{"compound": "bixbyite Y2O3", "system": "oxygen interstitial, charge +2, C1 symmetry", "method": "PBEsol at r²SCAN's lattice", "⟨d(O–O)⟩ over 2 O neighbors of the defect O [angstrom]": 1.465}